At the SCAN level, CaSiO3 (R-3c) (on the lattice of CaCO3) shows a computed energy band gap of 4.25 eV. According to DFT-PBEsol, Al3BP4 (P-43m, no. 215) has a polycrystalline longitudinal sound velocity of 8.446 km/s, a S-wave velocity of the polycrystalline material of 4.823 km/s and a Θ_D (elastic) of 608.9 K.